{"formula": "Y2MgMnO6", "sg": "P2_1/c", "xc": "r2SCAN+U", "cell volume per atom [Å3/atom]": 11}